Simulation summary

With r2SCAN, we obtain for Fr₂KLuI₆ (space group Fm3̄m, cubic) a ρ of 4.717 g/cm³, an average nearest-neighbor distance ⟨dNN⟩ of 3.300 Å, a unit-cell edge length a of 12.60 Å and a mean bond length between the Lu site and its 6 nearest neighbours of 2.963 Å.

Calculations on SrCa₂SnO (space group P4/mmm, tetragonal) with r2SCAN yield a ρ of 4.177 g/cm³, an average nearest-neighbor distance ⟨dNN⟩ of 2.660 Å, a unit-cell edge length a of 4.886 Å, a unit-cell edge length c of 5.038 Å and a mean bond length between the Ca site and its 2 nearest neighbours of 2.443 Å.

With r2SCAN, we obtain for Sc₃Ir₂Cu (space group P4/mmm, tetragonal) a ρ of 9.624 g/cm³, an average nearest-neighbor distance ⟨dNN⟩ of 2.780 Å, a unit-cell edge length a of 3.175 Å, a unit-cell edge length c of 9.976 Å and a mean bond length between the Cu site and its 14 nearest neighbours of 2.993 Å.

Calculations on aluminium sulphide (Al₂S₃) (space group R3̄, rhombohedral) with r2SCAN yield a ρ of 2.821 g/cm³, an average nearest-neighbor distance ⟨dNN⟩ of 2.383 Å, a unit-cell edge length a of 6.003 Å, a unit-cell edge length c of 16.99 Å and a mean bond length between the Al site and its 6 nearest neighbours of 2.416 Å. As measured, Al2S3 (wurtzite) has a density of 2550 kg/m³.

Calculations on TiMoRuPt (space group Pmmm, orthorhombic) with r2SCAN yield a ρ of 12.28 g/cm³, an average nearest-neighbor distance ⟨dNN⟩ of 2.698 Å, a unit-cell edge length a of 3.803 Å, a cell parameter along the b axis of 3.828 Å, a unit-cell edge length c of 4.086 Å and a mean bond length between the Ti site and its 12 nearest neighbours of 2.763 Å.

With rev-vdW-DF2, we obtain for rock-salt ZnO (space group Fm-3m) a ρ of 6.765 g/cm³ and a unit-cell edge length a of 4.307 Å. In the lab, it shows a density of 6.91 g/cm³ (rock salt) and a = 4.28 Å (NaCl type).

Calculations on La₅YAu₄Ga₂ (space group I4mm, tetragonal) with r2SCAN yield a ρ of 9.031 g/cm³, an average nearest-neighbor distance ⟨dNN⟩ of 3.193 Å, a unit-cell edge length a of 5.272 Å, a unit-cell edge length c of 22.63 Å and a mean bond length between the Ga site and its 14 nearest neighbours of 3.442 Å.

With r2SCAN, we obtain for TaZrCN (space group Pmm2, orthorhombic) a ρ of 10.70 g/cm³, an average nearest-neighbor distance ⟨dNN⟩ of 2.240 Å, a unit-cell edge length a of 3.141 Å, a cell parameter along the b axis of 5.431 Å, a unit-cell edge length c of 5.424 Å and a mean bond length between the Ta site and its 6 nearest neighbours of 2.227 Å.

With r2SCAN, we obtain for TiRu₂PtAl₂ (space group Cmmm, orthorhombic) a ρ of 9.924 g/cm³, an average nearest-neighbor distance ⟨dNN⟩ of 2.592 Å, a unit-cell edge length a of 4.282 Å, a cell parameter along the b axis of 12.52 Å, a unit-cell edge length c of 3.116 Å and a mean bond length between the Pt site and its 8 nearest neighbours of 2.648 Å.

Calculations on Zr₃FeO (space group Pm3̄m, cubic) with r2SCAN (remark: not the ground state) yield a ρ of 6.688 g/cm³, an average nearest-neighbor distance ⟨dNN⟩ of 2.388 Å, a unit-cell edge length a of 4.410 Å and a mean bond length between the Fe site and its 12 nearest neighbours of 3.119 Å.

Calculations on LaCu₂Pt₃ (space group Cmmm, orthorhombic) with r2SCAN yield a ρ of 13.57 g/cm³, an average nearest-neighbor distance ⟨dNN⟩ of 2.677 Å, a unit-cell edge length a of 5.120 Å, a cell parameter along the b axis of 9.397 Å, a unit-cell edge length c of 4.330 Å and a mean bond length between the Cu site and its 8 nearest neighbours of 2.614 Å.

With HSE06, we obtain for GaAl3AsP2Sb (space group Amm2) a ρ of 3.670 g/cm³, an average nearest-neighbor distance ⟨dNN⟩ of 2.430 Å, a unit-cell edge length a of 4.028 Å, a cell parameter along the b axis of 8.062 Å, a unit-cell edge length c of 11.40 Å and a mean As–neighbor distance (4 nearest neighbors) of 2.479 Å.